Calculated properties

Task: estimate the r2SCAN+rVV10 result for CsCl-type cesium iodide.
Answer: crystal density 4.62 g/cc and atomization energy per atom 2.92 eV per atom
Experiment gives CsI (Pm-3m) a density of 4.51 g/cm³ (CsCl type) and a cohesive energy of 2.68 eV per atom.

Q: What does r²SCAN give for Ag3Al2V3O12 in Ia-3d?
A: The crystal density is 5.22 g/cc, the ΔE vs. competing phases is 35 meV per atom and the atomization energy per atom is 5.37 eV per atom.

Task: estimate the r²SCAN result for Zn₂SnSiN₄ in No. 31.
Answer: crystal density 5.90 g/cc, ΔE vs. competing phases 21 meV per atom and atomization energy per atom 4.26 eV per atom

Task: estimate the r2SCAN+rVV10 result for HgS₈ in No. 5.
Answer: crystal density 3.59 g/cc, ΔE vs. competing phases 180 meV per atom and atomization energy per atom 2.69 eV per atom

Task: estimate the r²SCAN result for BeWO4 in P3121.
Answer: crystal density 4.87 g/cc, ΔE vs. competing phases 44 meV per atom and atomization energy per atom 6.32 eV per atom

Task: estimate the r²SCAN result for LaCoGe₃ in No. 107.
Answer: crystal density 7.43 g/cc, ΔE vs. competing phases -45 meV per atom, atomization energy per atom 4.63 eV per atom and total DOS at the Fermi energy 0.35 per eV per atom

Task: estimate the r²SCAN result for Na₇SrAl₈O₁₅N in No. 1.
Answer: crystal density 2.95 g/cc, ΔE vs. competing phases 30 meV per atom and atomization energy per atom 5.39 eV per atom

Task: estimate the r²SCAN result for ScB2 in I41/amd.
Answer: crystal density 3.68 g/cc, ΔE vs. competing phases 121 meV per atom, atomization energy per atom 6.25 eV per atom and total DOS at the Fermi energy 0.30 per eV per atom
In experiments on ScB2 (P6/mmm), the density is 3.667 g/cm³ (X-ray density).

Task: estimate the r²SCAN result for Lu2Si3O3N4 in P-421m.
Answer: crystal density 6.49 g/cc, ΔE vs. competing phases 67 meV per atom and atomization energy per atom 6.46 eV per atom

Q: What does r2SCAN+U give for NiAlCrGeO₆ in No. 146?
A: The crystal density is 5.46 g/cc.

Task: estimate the r²SCAN result for Rb₃Ti₈N₁₂ in No. 10.
Answer: crystal density 4.56 g/cc, atomization energy per atom 5.61 eV per atom and total DOS at the Fermi energy 0.262 per eV per atom

Q: What does r2SCAN+rVV10 give for La₅Zn₃P₃O₅Br₂ in No. 166?
A: The crystal density is 5.58 g/cc, the ΔE vs. competing phases is 47 meV per atom and the atomization energy per atom is 5.47 eV per atom.

Q: What does r²SCAN give for HfZrO4 in P21/c?
A: The crystal density is 8.28 g/cc, the ΔE vs. competing phases is 15 meV per atom and the atomization energy per atom is 7.67 eV per atom.

Task: estimate the r²SCAN result for Th₅InAs₄ in No. 166.
Answer: crystal density 9.24 g/cc, ΔE vs. competing phases 67 meV per atom, atomization energy per atom 5.66 eV per atom and total DOS at the Fermi energy 0.67 per eV per atom

Task: estimate the r²SCAN result for Sc3C2 in P3m1.
Answer: crystal density 3.28 g/cc, ΔE vs. competing phases 22 meV per atom and atomization energy per atom 6.06 eV per atom

Task: estimate the r2SCAN+rVV10 result for GdSnI8O23Cl in P1.
Answer: crystal density 5.18 g/cc, ΔE vs. competing phases 30 meV per atom and atomization energy per atom 3.26 eV per atom

Task: estimate the r2SCAN+rVV10 result for Cs₂Hf₂CP₂ in No. 139.
Answer: crystal density 6.46 g/cc, ΔE vs. competing phases 162 meV per atom, atomization energy per atom 5.03 eV per atom and total DOS at the Fermi energy 0.04 per eV per atom

Q: What does r²SCAN give for MgNiN in P42/mmc?
A: The crystal density is 4.51 g/cc, the ΔE vs. competing phases is 113 meV per atom, the atomization energy per atom is 4.12 eV per atom and the total DOS at the Fermi energy is 0.31 per eV per atom.

Task: estimate the r2SCAN+rVV10 result for KRh₂Sb₂ in No. 129.
Answer: crystal density 7.36 g/cc, ΔE vs. competing phases 106 meV per atom, atomization energy per atom 4.05 eV per atom and total DOS at the Fermi energy 0.60 per eV per atom

Q: What does r²SCAN give for Mn4Co3 in R-3?
A: The crystal density is 7.91 g/cc, the ΔE vs. competing phases is 49 meV per atom, the atomization energy per atom is 4.03 eV per atom and the total DOS at the Fermi energy is 0.56 per eV per atom.

Task: estimate the r²SCAN result for In2VO4(AsO4) in Pmc21.
Answer: crystal density 4.95 g/cc, ΔE vs. competing phases 12 meV per atom and atomization energy per atom 4.85 eV per atom

Q: What does r²SCAN give for Y9Co8Ga2Al5 in Pm?
A: The crystal density is 5.65 g/cc, the ΔE vs. competing phases is 76 meV per atom, the atomization energy per atom is 4.43 eV per atom and the total DOS at the Fermi energy is 0.53 per eV per atom.

Q: What does r2SCAN+rVV10 give for Sr4Al6O13 in I-43m?
A: The crystal density is 3.24 g/cc, the ΔE vs. competing phases is 54 meV per atom and the atomization energy per atom is 6.21 eV per atom.

Q: What does r²SCAN give for Pa2C in P-3m1?
A: The crystal density is 13.06 g/cc, the ΔE vs. competing phases is 179 meV per atom, the atomization energy per atom is 6.99 eV per atom and the total DOS at the Fermi energy is 1.43 per eV per atom.